Computed values

1. low-density amorphous structure of InGaZnO$_4$ at 5.24 grams per cubic centimetre, Ga atom (bonded to 4 O; 3.96 Å from the defect) at interstitial H (charge -1; as a hydroxyl; nearest metals Ga at 2.5 Å, In at 2.6 Å, Zn at 2.8 Å, In at 3.0 Å and In at 3.1 Å): LAK on r2SCAN geometries (remark: such values missed their lab check; a learned potential made the glass; metals trap two of the electrons, and in HSE06 such forms are almost never as stable as charge +1) ⁷¹Ga NMR quadrupolar coupling parameter C_Q -14.2 MHz
2. C$_2$H$_2$ adsorbed on α-cristobalite SiO$_2$(101) with 2.4 –OSi(CH3)3 and 2.4 –OH per nm², coverage 0.61 per nm², reacted: C3H5 (with CH3 from the surface, on Si): HSE06-D3//r2SCAN+rVV10 (remark: not checked against measurements; one of several forms of this termination; other products may be lower) E$_{ads}$ for reactive adsorption from the gas phase (negative if exothermic) -2.12 eV